Pt3Si (platinum silicide) in C2/m, (110) face, 9.1-Å-thick slab
functional: PET-OMat-S (machine-learned potential)
E_surf: 1.28 J/m²

IrPdGe2 (iridium palladium germanide) in Pmn21, (010) face, 11.1-Å-thick slab
functional: GGA-PBEsol
E_surf: 2.06 J/m²

SrMgSn in Pnma, (010) surface, 7.3 Å film
functional: mBEEF
E_surf: 0.80 J/m²

BaScCuSe3 (barium scandium copper selenide) in P21/m, (010) face, 8.0-Å-thick slab
functional: AM05
remark: doubtful: it includes the strain energy of another functional's geometry
E_surf: 0.54 J/m²